First-principles data

crystal & space group & method & result \\
\hline
Pt2CoIn & P4/mmm & PET-OMat-S (machine-learned potential) & atomic volume 16 Å^3/atom \\
monoclinic ordered MgPbP0.5As1.5 & C2, monoclinic & hybrid DFT (HSE06) & orientationally averaged effective hole mass (harmonic average) 0.135 m_e \\